DFT results

H2 on Cp-precovered Ir(111) (1.2 Cp/nm²), slab cell with a surface area of 1.61 nm²
functional: r2SCAN+rVV10//rev-vdW-DF2
remark: the same calculation in rev-vdW-DF2 missed its lab check on clean surfaces
adsorption energy ΔE_ads (exothermic negative): -0.09 eV

bare amorphous HfO2 substrate, surface Hf atom (bonded to 5 O, and to Br of the adsorbate; 1.7 Å below the adsorbate-free surface's top heavy atom) beside reacted HBr (split into Br (on Hf) and H (on O)), coverage 0.84 × 10¹⁴ cm⁻²
functional: r2SCAN+rVV10
remark: one small patch, and a learned potential made the glass; other products may be lower
smallest bonded Hf–O distance: 2.04 angstrom
Hf-O bond length (max): 2.21 angstrom
Hf–Br bond length to the adsorbate: 2.55 angstrom

gas-phase reaction Ti(SiH3)(OMe)3 → Ti(OMe)3 + SiH3
functional: PBE0-D3(BJ)
remark: not checked against measurements
reaction entropy at 298 K and 1 bar: 171 J/(mol K)

fluorinated α-Al2O3(0001), with 15.3 bridging F per nm², then modified (O replaced by 2 F: 4.4 per nm²), recoil ejection of AlF from the surface, kick along the outward normal to the group AlF as a whole with ligands that it shared with its neighbours, which has 5 Al-F and 1 F-Al bonds to the surface and whose Al lies 1.17 Å below the highest atom, 1.37 nm² cell at 0 K, one trajectory after a recoil of 10.09 eV, the departing fragment being the kicked atoms with any ligands that hung on them, less any that have broken away
functional: r2SCAN molecular dynamics
force opposing the fragment's departure at 109.63 fs: 0.53 eV/Å
force opposing the fragment's departure at 137.94 fs: 1.68 eV/Å
force opposing the fragment's departure at 173.94 fs: 2.17 eV/Å